[r2SCAN] BaPtGa6 (P4/mmm): electron occupation of the 5p subshell per barium atom = 5.9, occupied Ba 5p band center relative to the Fermi level = -13.49 eV, electron occupation of the 5d subshell per platinum atom = 8.9, occupied Pt 5d band center relative to the Fermi level = -3.88 eV, electron occupation of the 4s subshell per gallium atom = 1.1, occupied Ga 4s band center relative to the Fermi level = -6.51 eV
[r2SCAN] CsHPO3F (P-1): electron occupation of the 5p subshell per cesium atom = 6.0, occupied Cs 5p band center relative to the valence band maximum = -5.51 eV, electron occupation of the 1s subshell per hydrogen atom = 0.4, occupied H 1s band center relative to the valence band maximum = -7.68 eV, electron occupation of the 3p subshell per phosphorus atom = 1.1, occupied P 3p band center relative to the valence band maximum = -4.78 eV
[r2SCAN] AlAs3Ni4 (P-6m2): electron occupation of the 3d subshell per nickel atom = 8.8, occupied Ni 3d band center relative to the Fermi level = -2.39 eV, electron occupation of the 3p subshell per aluminum atom = 2.1, electron occupation of the 4s subshell per arsenic atom = 1.7, occupied As 4s band center relative to the Fermi level = -11.68 eV, electron occupation of the 4p subshell per arsenic atom = 3.6
[r2SCAN+rVV10] F6HTc (P-1): electron occupation of the 4d subshell per technetium atom = 4.3, occupied Tc 4d band center relative to the valence band maximum = -4.53 eV, electron occupation of the 1s subshell per hydrogen atom = 0.3, occupied H 1s band center relative to the valence band maximum = -8.79 eV, electron occupation of the 2p subshell per fluorine atom = 5.5, occupied F 2p band center relative to the valence band maximum = -4.20 eV
[r2SCAN+U] MgCoP2O7 (P21/c): electron occupation of the 3d subshell per cobalt atom = 7.2, occupied Co 3d band center relative to the valence band maximum = -2.30 eV, electron occupation of the 3p subshell per phosphorus atom = 1.1, occupied P 3p band center relative to the valence band maximum = -6.03 eV, electron occupation of the 2p subshell per oxygen atom = 5.1, occupied O 2p band center relative to the valence band maximum = -3.61 eV
[r2SCAN] Li2RhIn (F-43m): electron occupation of the 4d subshell per rhodium atom = 8.7, occupied Rh 4d band center relative to the Fermi level = -1.88 eV, electron occupation of the 5s subshell per indium atom = 1.3, occupied In 5s band center relative to the Fermi level = -5.93 eV, electron occupation of the 5p subshell per indium atom = 2.4, occupied In 5p band center relative to the Fermi level = -2.43 eV
[r2SCAN+rVV10] C14H19NO4 (P-1): electron occupation of the 2p subshell per nitrogen atom = 2.3, occupied N 2p band center relative to the valence band maximum = -7.22 eV
[r2SCAN+rVV10] K3PaPu2S6 (C2/m): electron occupation of the 3p subshell per potassium atom = 6.0, occupied K 3p band center relative to the Fermi level = -15.21 eV, electron occupation of the 6d subshell per protactinium atom = 2.4, electron occupation of the 5f subshell per protactinium atom = 1.8, occupied Pa 5f band center relative to the Fermi level = -1.54 eV, electron occupation of the 6d subshell per plutonium atom = 1.9
[r2SCAN] CuInCr4S8 (F-43m): electron occupation of the 3d subshell per copper atom = 9.7, occupied Cu 3d band center relative to the valence band maximum = -1.48 eV, electron occupation of the 5s subshell per indium atom = 0.9, occupied In 5s band center relative to the valence band maximum = -7.36 eV, electron occupation of the 5p subshell per indium atom = 1.5, electron occupation of the 3d subshell per chromium atom = 4.7
[r2SCAN] Mo2Rh9Zn (P4/mmm): electron occupation of the 4d subshell per molybdenum atom = 5.0, occupied Mo 4d band center relative to the Fermi level = -3.42 eV, electron occupation of the 4d subshell per rhodium atom = 8.2, occupied Rh 4d band center relative to the Fermi level = -3.05 eV, electron occupation of the 3d subshell per zinc atom = 10, occupied Zn 3d band center relative to the Fermi level = -7.01 eV
[r2SCAN+rVV10] AuBa5Bi2O (P4/mmm): electron occupation of the 6p subshell per bismuth atom = 4.8, occupied Bi 6p band center relative to the Fermi level = -1.73 eV, electron occupation of the 2p subshell per oxygen atom = 5.3, occupied O 2p band center relative to the Fermi level = -3.64 eV
[r2SCAN] N12Pa6U (R-3): electron occupation of the 5f subshell per uranium atom = 2.7, occupied U 5f band center relative to the valence band maximum = -1.26 eV, electron occupation of the 2p subshell per nitrogen atom = 3.7, occupied N 2p band center relative to the valence band maximum = -1.89 eV
[r2SCAN+rVV10] Fe2SeTe (P4mm): electron occupation of the 4p subshell per selenium atom = 4.7, occupied Se 4p band center relative to the valence band maximum = -4.08 eV
[r2SCAN] Ac2InNi2 (Cmmm): electron occupation of the 5s subshell per indium atom = 1.2, occupied In 5s band center relative to the Fermi level = -5.38 eV, electron occupation of the 5p subshell per indium atom = 1.9, occupied In 5p band center relative to the Fermi level = -1.81 eV
[r2SCAN] ScNb5C5 (C2/m): electron occupation of the 3d subshell per scandium atom = 1.9, electron occupation of the 4d subshell per niobium atom = 3.9, electron occupation of the 2p subshell per carbon atom = 3.2, occupied C 2p band center relative to the Fermi level = -3.85 eV
[r2SCAN] pyrite-type manganese disulphide: electron occupation of the 3d subshell per manganese atom = 5.3, occupied Mn 3d band center relative to the valence band maximum = -3.18 eV, electron occupation of the 3p subshell per sulfur atom = 4.6, occupied S 3p band center relative to the valence band maximum = -4.36 eV